First-principles data

When Al(CH3)3F* + RuF4* → Al(CH3)2F* + Ru(CH3)F4* on Ru(0001) is calculated with RPBE//rev-vdW-DF2 (remark: a bond is so stretched that an adsorbate may be little more than its pieces; a pose with a barely broken bond is lower; the path may not begin at the reactant's pose; only an estimate, as no saddle converged; a reactant or product has no intact minimum; further bonds break past the saddle), the activation energy Ea (reference: reactants adsorbed separately) is 1.41 eV. We ran optB88-vdW//rev-vdW-DF2 on the reaction MoO2(acac)2* + O* → MoO2(CH3C(O)CHC(CH2)O)(acac)* + OH* on Mo(321) (acac: acetylacetonate) (remark: the same calculation in rev-vdW-DF2 missed its lab check; the barrier may be far too high, as the path may not begin at the reactant's lowest pose) and found that its activation energy Ea (reference: reactants adsorbed separately) is 1.75 eV. We ran rev-vdW-DF2 on the surface reaction Si2H6(ads) + F(ads) → SiH3SiH2(ads) + HF(ads) on Ir(111) bearing 11.6 preadsorbed F per nm² (1.03 nm² cell) (remark: this method missed its lab check on clean surfaces' barriers; a pose with a barely broken bond is lower; an adsorbate has partly split; an adsorbed state may be short-lived; it may split as it lands; only an estimate, as no saddle converged) and found that its activation energy Ea (reference: reactants adsorbed separately) is 0.47 eV. When H2O_ads + O_ads → 2 OH_ads on the (211) surface of rhodium is calculated with r2SCAN+rVV10//rev-vdW-DF2 (remark: the same calculation in rev-vdW-DF2 missed its lab check; the barrier may be too low, as DFT didn't follow the whole path; a lower minimum lies just before the saddle; the slab's lower magnetic state isn't used), the activation energy Ea (reference: reactants adsorbed separately) is 0.03 eV.